Compound; Symmetry; System; Functional; Remark; Magnetization M [μ_B/atom]
hexagonal Fe3Al2Si (10-10); P6_3/mmc; film 8.3 angstroms in thickness; GGA-PBEsol; -; 0.78
monoclinic MnV2S6; C2/m; ultrathin sheet, 1L; rVV10; doubtful; 0.11
cubic K2MnH6 (110); Fm-3m; film 5.7 angstroms in thickness; r²SCAN+SOC; -; 0.33
tetragonal Hf4CoAg (110); P4/mmm; film 4.5 angstroms in thickness; HSE; -; 0.07
orthorhombic ZrMnZn2Cu2; Imm2; -; HSE; -; 0.51
orthorhombic Pd3Ni5; Cmmm; -; GGA-PBEsol; -; 0.55
Rh2Pd3; -; film with its surfaces parallel to the (0001) planes, thickness ≈ 11 Å, indexed as {111} in the underlying cubic cell, Co substituted for the outermost Rh; LDA; -; 0.97
monoclinic TiCoSi (010); P2_1/m; film 3.6 angstroms in thickness; GGA-PBEsol; -; 0.08
HfTiZr4Ga4; P4/m; -; r²SCAN+SOC; doubtful; 0.02
FeCo2Si2; Pmma; -; optB86b-vdW; -; 0.43
Mn2RuSn; F-43m; (110) surface, 8.6 Å film; r²SCAN; -; 2.00
Ba2CuP2O8; -; film with its surfaces parallel to the (001) planes, film thickness ~13 Å; r²SCAN; not the ground state; 0.08
CoAu2Ga2; P3m1; -; HSE; -; 0.40
orthorhombic VBiO3 (100); Pnma; film 5.6 angstroms in thickness; GGA-PBEsol; -; 0.20
tetragonal VCr2CoRh4; I4/mmm; -; r²SCAN; doubtful; 0.62
Ca3MnGa3Ge2; -; film with its surfaces parallel to the (10-10) planes, ~12 Å thick, indexed on the ordered crystal's axes, outermost Ca replaced by Mg; r²SCAN; -; 0.39
TaMo2C; -; film with its surfaces parallel to the (11-20) planes, ~8 Å thick, indexed on the ordered crystal's axes, outermost Mo replaced by Cr; GGA-PBEsol; -; 0.38
monoclinic VSn4Se10; C2/m; ultrathin sheet, 1L; rVV10; -; 0.06
rhombohedral MnFe3Co3 (11-20); R3m; film 6.1 angstroms in thickness; GGA-PBEsol; doubtful; 1.75
cubic NbCr3C4; Pm-3m; -; GGA-PBEsol; -; 0.50
triclinic V2Se3 (001); P-1; film 7.8 angstroms in thickness; HSE; not the ground state; 0.80
Fe4InAl3; Pmmm; -; GGA-PBEsol; -; 0.36
monoclinic FeCo4Ge; C2/m; -; HISS; -; 1.72
tetragonal TbZrSb (100); I4/mmm; film 4.2 angstroms in thickness; GGA-PBEsol; -; 2.24
monoclinic Fe2Co5; C2/m; -; SOGGA; -; 1.69
trigonal SnNi2S3; P-3m1; -; GGA-PBEsol; doubtful; 0.04
PdNi; -; film with its surfaces parallel to the (11-20) planes, approx. thickness 8 Å, Fe instead of the outermost Pd; GGA-PBEsol; -; 0.97
orthorhombic Fe2CoNi; Pmmm; -; HISS; -; 2.20
tetragonal Rh3CoGa4 (110); P4/mmm; film 4.2 angstroms in thickness; GGA-PBEsol; -; 0.15
Eu; P63/mmc; (0001) surface, 12.2 Å film; GGA-PBEsol; -; 7.51
CaFe2SiP; -; film with its surfaces parallel to the (100) planes, film thickness ~8 Å; vdW-DF-cx; -; 0.31
cubic FeRhPdZn (110); F-43m; film 4.2 angstroms in thickness; HISS; -; 1.05